Mg2Ni3Al in R-3m was studied in DFT-r2SCAN, where its shear modulus equals 72.9 GPa, its Young's modulus equals 182 GPa, its Poisson ratio equals 0.25, its density equals 5.14 g/cm³, its hydrostatic bulk modulus equals 123 GPa and its universal anisotropy index equals 0.22.
Y3RhPt2Sn3 in P-62m was studied in DFT-r2SCAN, where its field gradient Vzz (Y) equals 2.60 ×10²¹ V/m², its field gradient's asymmetry (Y) equals 0.33, its field gradient Vzz (Rh) equals 7.01 ×10²¹ V/m², its field gradient's asymmetry (Rh) equals 0.00, its field gradient Vzz (Sn) equals 4.84 ×10²¹ V/m² and its field gradient's asymmetry (Sn) equals 0.30.
Within r2SCAN+rVV10, Cs(NH3)2Te in C2/c is found to have an interband ε2 (0.5 eV) of 0.00, an interband ε2 (0.75 eV) of 0.00, an interband ε2 (1 eV) of 0.00, an interband ε2 (1.25 eV) of 0.00, an interband ε2 (1.5 eV) of 0.00 and an interband ε2 (2 eV) of 0.03.
Within DFT-r2SCAN, Cs2NaScH6 in Fm-3m is found to have a mean Bader basin volume (Cs) of 36.0 Å³, a mean Bader basin volume (Na) of 10.8 Å³, a mean Bader basin volume (Sc) of 11.0 Å³ and a mean Bader basin volume (H) of 14.8 Å³.